one Ta atom on free-standing monolayer 1H-MoS2 with Re in place of one Mo was studied in HSE06+rVV10 on r2SCAN+rVV10 geometries (remark: not checked against measurements), where its barrier to pass through the sheet from where it lands equals 2.31 eV.

Within rev-vdW-DF2 on r2SCAN+rVV10 geometries, one Ni atom on unsupported 1H-MoS2 monolayer at 2% biaxial tensile strain with a closest pair of S vacancies split between the two faces (remark: not checked against measurements; the top is a crossing of two electronic states) is found to have a barrier to pass through the sheet from where it lands of 1.26 eV.

Within r2SCAN+rVV10, a lone Au atom on free-standing graphene with a 4-vacancy cluster comprising one C site and its three adjacent sites (remark: not checked against measurements; the atom falls into the opening, which then holds it; a hop in from further out wasn't calculated; leaving the opening costs more) is found to have a barrier to pass through the sheet from where it lands of 0.00 eV.

one Pt atom on free-standing monolayer 1H-MoS2 with two neighbouring S vacancies in the upper face was studied in RPBE on r2SCAN+rVV10 geometries (remark: not checked against measurements), where its barrier to pass through the sheet from where it lands (from above) equals 4.47 eV and its barrier to pass through the sheet from where it lands (from below) equals 2.01 eV.